{"compound": "alpha-quartz SiO2", "space_group": "P3221", "system": "B on Si's site next to C on O's site, charge +1, C1 symmetry", "method": "r²SCAN", "average B–O bond length over 2 bonds to the defect B [Å]": 1.337, "length of the defect's C-O bond [Å]": 1.278, "net integrated spin magnetization [μ_B]": 0}
{"compound": "InGaZnO4", "space_group": "P2/m", "system": "Ga on Zn's site next to a vacancy of Zn, Ga and Zn ordered in rows, charge -1, atom: O with 3 Ga at 1.85 to 2.03 Å, 2.0 Å from the defect", "method": "PBEsol ΔSCF on r2SCAN geometries", "remark": "such values missed their lab check", "O 1s binding energy shift with respect to the corresponding site in the pristine bulk [eV]": -0.40, "O 1s core-level binding energy shift relative to the average over O sites in the perfect crystal [eV]": -0.14}